First-principles data

Cd-substituted wurtzite ZnS (8.33% cation-site substitution), no applied stress, one SQS realization with cell contents Zn₄₄Cd₄S₄₈ by PBEsol (remark: not checked against measurements) => k_t² 0.3 %
wz-ZnO with Ge and compensating vacancies on 2.08% and 2.08% of the cation lattice sites, respectively, no applied stress, one SQS realization with cell contents Zn₄₆GeO₄₈ by LDA (remark: not checked against measurements) => k_t² 7.4 %
wurtzite GaN with P on 2.08% of the anion sites, stress-free, Ga48PN47 cell by HSE06 (remark: not checked against measurements) => k_t² 1.5 %
Cd-substituted wurtzite ZnS (33.3% cation-site substitution), no applied stress, one SQS realization with cell contents Zn₃₂Cd₁₆S₄₈ by r2SCAN+rVV10 (remark: not checked against measurements) => k_t² 1.1 %